Within Boltzmann transport with scattering in proportion to the density of states (r²SCAN's bands fitted to HSE06's, with spin-orbit coupling), cubic K3Sb (#225) (temperature: 600, bands: hse06, doping: 21) is found to have a thermoelectric power for 10²¹ holes/cm³ at 600 K assuming a relaxation time inversely proportional to the density of states of 169 μV/K.

Within Boltzmann transport with scattering in proportion to the density of states (r²SCAN's bands fitted to HSE06's, with spin-orbit coupling), laurite (RuS2) (temperature: 600, bands: hse06, doping: 21) is found to have a thermoelectric power for 10²¹ holes/cm³ at 600 K assuming a relaxation time inversely proportional to the density of states of 234 μV/K.

Within Boltzmann transport with scattering in proportion to the density of states (r²SCAN's bands fitted to HSE06's, with spin-orbit coupling), Na3As (#225) (temperature: 600, bands: hse06, doping: 21) is found to have a thermoelectric power for 10²¹ holes/cm³ at 600 K assuming a relaxation time inversely proportional to the density of states of 91 μV/K.

Within Boltzmann transport with scattering in proportion to the density of states (r²SCAN's bands fitted to HSE06's, with spin-orbit coupling), ZnGa2SiN4 (I-4) (temperature: 600, bands: hse06, doping: 21) is found to have a thermoelectric power for 10²¹ holes/cm³ at 600 K assuming a relaxation time inversely proportional to the density of states of 122 μV/K.

Cu2CdSiS4 (#7) was studied in Boltzmann transport with scattering in proportion to the density of states (r²SCAN's bands fitted to HSE06's, with spin-orbit coupling), where its thermoelectric power for 10²¹ holes/cm³ at 600 K assuming a relaxation time inversely proportional to the density of states equals 66 μV/K.

KInO2 (#166) (temperature: 600, bands: hse06, doping: 21) was studied in Boltzmann transport with scattering in proportion to the density of states (r²SCAN's bands fitted to HSE06's, with spin-orbit coupling), where its thermoelectric power for 10²¹ holes/cm³ at 600 K assuming a relaxation time inversely proportional to the density of states equals 239 μV/K.

Na3P (P213) (temperature: 600, bands: hse06, doping: 21) was studied in Boltzmann transport with scattering in proportion to the density of states (r²SCAN's bands fitted to HSE06's, with spin-orbit coupling), where its thermoelectric power for 10²¹ holes/cm³ at 600 K assuming a relaxation time inversely proportional to the density of states equals 150 μV/K.